Simulation summary

I4/mcm TiSb2(101) on R-3m Ba3V2O8(01-15) was studied in r²SCAN+rVV10, where its minimum interfacial distance equals 1.97 Å and its interface dipole potential equals 1.17 eV.

Within r²SCAN+rVV10 with HSE06 band edges, I4/mmm BaO2(110) on P4/nmm PbBrF(001), fit 2 is found to have a valence band offset Ev(BaO2) − Ev(PbBrF) of 2.46 eV and a conduction band offset Ec(BaO2) − Ec(PbBrF) of 3.05 eV.

rhombohedral InRbO2 in R-3m was studied in r2SCAN meta-GGA, where its theoretical density equals 6.22 g/cm^3, its energy relative to competing phases equals -53 meV atom⁻¹ and its cohesive energy of the solid equals 3.94 eV per atom.

hexagonal ruthenium (0001)/AlB2-type yttrium disilicide (11-20) was studied in r²SCAN+rVV10, where its interface separation energy equals 3.60 J m-2, its minimum interfacial distance equals 2.38 Å and its junction contact potential equals 1.36 eV.

Within r²SCAN+rVV10, loellingite iron diarsenide (010)/tetragonal Zr3GeO8 (101) is found to have an interface separation energy of 0.887 J m-2, a minimum interfacial distance of 1.83 Å and an interface dipole potential of 0.876 eV.

Within HSE06 with r²SCAN's spin-orbit shift, a vertical cadmium bromide/PbBi2Te4 heterostructure of monolayers is found to have a computed band gap of CdBr2 of 4.38 eV.

the tin (100)/Sr-ended strontium hafnate (010) (orthorhombic perovskite structure) interface was studied in r²SCAN+rVV10, where its interfacial separation equals 2.76 Å.

orthorhombic ThY3N4 in Cmmm was studied in r2SCAN meta-GGA (remark: the crystal is unstable), where its energy released on reaction with solid Cu equals 0.11 eV per Cu atom.

β-W (100)/rhombohedral HgIn (01-12), lattice match 3 was studied in r²SCAN+rVV10, where its interface separation energy equals 2.77 J m-2, its minimum interfacial distance equals 2.85 Å and its junction contact potential equals 1.19 eV.

Within r²SCAN+rVV10, AlB2-type yttrium disilicide (11-20)/rhombohedral indium monoselenide (0001) (remark: this method failed a lab check: work of separation) is found to have an interface separation energy of 0.501 J m-2.

α-Ta (100)/hexagonal BaAgP (10-10) was studied in r²SCAN+rVV10 (remark: this method failed a lab check: work of separation), where its interface separation energy equals 1.70 J m-2.

fcc palladium (110)/monoclinic indium germanate (110) was studied in r²SCAN+rVV10, where its minimum interfacial distance equals 2.13 Å and its interface dipole potential equals -0.747 eV.

Within HSE06 + spin-orbit coupling, the junction between InxAl1−xAs (x = 0.4375) and InxGa1−xAs (x = 0.4375), strained to In0.4375Ga0.5625As (001) is found to have a conduction band offset Ec(In0.4375Ga0.5625As) − Ec(In0.4375Al0.5625As) of -0.581 eV, a valence band offset Ev(In0.4375Al0.5625As) − Ev(In0.4375Ga0.5625As) of -0.302 eV, a computed band gap of In0.4375Al0.5625As of 1.59 eV and a computed band gap of In0.4375Ga0.5625As of 0.710 eV.

Fm-3m Yb(110) on F-43m InSb(110) was studied in r²SCAN+rVV10, where its minimum interfacial distance equals 2.91 Å and its interface dipole potential equals -1.46 eV.

tetragonal Ba4As2O (001) deposited on orthorhombic LaAsTe (001) was studied in r²SCAN+rVV10 with HSE06 band edges, where its valence band offset Ev(Ba4As2O) − Ev(LaAsTe) equals -0.0463 eV and its conduction band offset Ec(Ba4As2O) − Ec(LaAsTe) equals 0.631 eV.

cubic lithium sulfide (111) deposited on rhombohedral RbHoS2 (0001) was studied in r²SCAN+rVV10 with HSE06 band edges (remark: 4f levels left out), where its valence band offset Ev(Li2S) − Ev(RbHoS2) equals -2.13 eV and its conduction band offset Ec(Li2S) − Ec(RbHoS2) equals -0.961 eV.

a vertical magnesium iodide/tungsten diselenide heterostructure of monolayers was studied in HSE06 with r²SCAN's spin-orbit shift, where its computed band gap of WSe2 equals 1.72 eV and its computed band gap of MgI2 equals 4.25 eV.

Within r²SCAN+rVV10, Cmcm SrSn(001) on R3m Ga3PO7(11-20) is found to have a minimum interfacial distance of 2.37 Å and an interface dipole potential of -0.767 eV.

Within r²SCAN+rVV10 with HSE06 band edges, tetragonal calcium molybdate (001) deposited on monoclinic Y2MoO6 (010) is found to have a valence band offset Ev(CaMoO4) − Ev(Y2MoO6) of -0.850 eV and a conduction band offset Ec(CaMoO4) − Ec(Y2MoO6) of 0.638 eV.

Within r²SCAN+rVV10 with HSE06 band edges, a vertical tungsten disulfide/hafnium nitride iodide heterostructure of monolayers (remark: this method failed a lab check: barrier for holes) is found to have a valence band offset Ev(HfNI) − Ev(WS2) of 0.615 eV.

Within r²SCAN+rVV10, cubic zirconium carbide (100)/hexagonal calcium monophosphide (10-10) is found to have a minimum interfacial distance of 1.85 Å and an interface dipole potential of 0.485 eV.

α-Zn2SiO4 (11-20) deposited on cubic rubidium hydride (110) was studied in r²SCAN+rVV10 with HSE06 band edges, where its valence band offset Ev(Zn2SiO4) − Ev(RbH) equals -2.77 eV and its conduction band offset Ec(Zn2SiO4) − Ec(RbH) equals -1.82 eV.

Within r²SCAN+rVV10, Pnma GdScO3(110) on P63mc ZnO(10-10) is found to have an interface separation energy of 1.65 J m-2, a minimum interfacial distance of 1.96 Å and an interface dipole potential of -0.787 eV.

Within r²SCAN+rVV10, Fm-3m VN(100) on Fm-3m Mg2Ge(110) is found to have a minimum interfacial distance of 2.19 Å and an interface dipole potential of -0.247 eV.

fcc palladium (110)/orthorhombic disilicon dinitride oxide (110), lattice match 3 was studied in r²SCAN+rVV10, where its minimum interfacial distance equals 2.02 Å and its interface dipole potential equals -0.927 eV.

Fm-3m ZrO2(110) on Immm K2PtS2(001) was studied in r²SCAN+rVV10 with HSE06 band edges, where its valence band offset Ev(ZrO2) − Ev(K2PtS2) equals -2.13 eV and its conduction band offset Ec(ZrO2) − Ec(K2PtS2) equals 0.466 eV.

I4/mmm MoSi2(001) on Cmce Ba5Sb4(001) was studied in r²SCAN+rVV10 (remark: this method failed a lab check: work of separation), where its interface separation energy equals 1.12 J m-2.

Within r²SCAN+rVV10, NaCl-type erbium arsenide (100)/orthorhombic antimony selenide (100) (remark: this method failed a lab check: work of separation) is found to have an interface separation energy of 0.478 J m-2.

Within DFT (PBEsol), the (116) surface of PrPd2As2 in I4/mmm is found to have a surface energy σ of 0.92 J m-2.

the fcc gold (111)/cubic barium magnesium tungstate (111) interface was studied in r²SCAN+rVV10 with HSE06 band edges (remark: this method failed a lab check: a barrier's change between two metals on one substrate), where its Schottky barrier to the conduction band equals 2.69 eV and its Schottky barrier to the valence band equals 1.60 eV.

the iron (110)/tantalum hemicarbide (01−11) (anti-CdI2 structure) interface was studied in r²SCAN+rVV10, where its work of interfacial separation per unit area equals 4.17 J m-2, its work of adhesion (limited to the metal's work of cohesion) equals 4.17 J m-2, its angle of contact equals 62.0 ° and its interfacial separation equals 2.05 Å.

Within r²SCAN with HSE06 band edges, an Ir3Mg/amorphous zirconia stack (remark: a learned potential made the glass; doubtful) is found to have a Schottky barrier to the valence band of 3.78 eV.